Computed values

rhodium deposition on a Rh(111) substrate by thermal ALD with sequential Rh(CpEt)(CO)2 and H2O exposures, doses: 10 Pa for 2 s then 100 Pa for 10 s, with 5 s purges / a mean-field microkinetic model on optB88-vdW//rev-vdW-DF2 (worse than guessing on published processes) (remark: this model missed its lab check; the model has no sink for the precursor's carbon, so any that stays limits growth; no growth of Rh, with solid C favoured; that may be false, as this functional puts deposition too far uphill; not yet steady) / net growth per cycle of rhodium at a deposition temperature of 100 °C 0.012 atoms/nm²
CHCHCHCHCHCC* + O* → CCHCHCHCHCC* + OH* step on the (110) surface of Mo / harmonic transition-state theory on r2SCAN+rVV10//rev-vdW-DF2 (remark: the same calculation in rev-vdW-DF2 missed its lab check on barriers) / log10 of the site-normalized forward rate constant in s⁻¹ at unit coverages, 200 °C -3.0 / log10 of the site-normalized forward rate constant in s⁻¹ at unit coverages, 300 °C -0.2 / log10 of the site-normalized forward rate constant in s⁻¹ at unit coverages, 400 °C 1.7 / log10 of the reverse rate constant in s⁻¹ at 300 °C, per site at unit coverages 6.7
reaction Ta((CH3)3CN)(N(CH3)2)(NH)* → Ta((CH3)3CN)(N(CH3)2)N* + H* on N-terminated ε-TaN(10-11) / r2SCAN+rVV10//rev-vdW-DF2 (remark: the same calculation in rev-vdW-DF2 missed its lab check) / E_TS − E_IS, with the adsorbed reactant as initial state 1.03 eV
corundum (Al2O3), carbon-carbon pair (C_O–C_O), charge -1, C1 symmetry, atom: one of the defect's two C, with 1 C and 3 Al as neighbours / DFT-r2SCAN / Einstein frequency along the stiffest axis (all other atoms fixed) 825 1/cm / middle principal Einstein frequency of the atom with the rest of the lattice held fixed 694 1/cm / lowest vibrational wavenumber from the single-atom partial Hessian (all other atoms frozen) 550 1/cm
the aqueous cleavage of the Ge-Ge bond of Ge(GeH3)(SiH3)(OH)-GeH3 (a cluster model of SiGe) by HF2⁻, 3 further explicit waters, etchant at 1 mol/L, direct path with no adduct / PBE0-D3(BJ)/SMD//B3LYP-D4 (remark: this method missed its lab check; the change with temperature is unreliable; ωB97M-V's barriers for Ge and SiGe are far above those from measured etch rates) / log₁₀(k_TST/s⁻¹) per bond (80 °C, [etchant] = 1 M) -11.1
4H-SiC, carbon-site boron, 4H polytype, charge +1, spin 1, on the quasi-cubic site of C, about Cs symmetry, nucleus: Si with 3 C at 1.87 to 1.88 Å and 1 B at 2.01 Å, 2.01 Å from the atom with the most spin / DD-PBE0 on HSE06 geometries (remark: the ground state is unsure) / Voronoi spin population of the atom 0.077 electrons
reaction AlH(Me-amd)* → Al(Me-amd)* + H* on Ru(0001), Me-amd: N,N'-dimethylacetamidinate / rev-vdW-DF2 / length of the breaking Al-H bond in the transition state 2.46 Å / abs(ν_imag) at the TS, rigid slab 468 1/cm / q_ads(TS), net Bader charge 0.91 e / ZPE correction to the forward barrier -0.07 eV
the reaction AlH(CH3)* → AlH* + CH3* on Al/Sc-terminated Al3Sc(111) / r2SCAN+rVV10//rev-vdW-DF2 (remark: this method puts whole depositions too far uphill) / ΔE_r (each adsorbed species calculated separately) 0.40 eV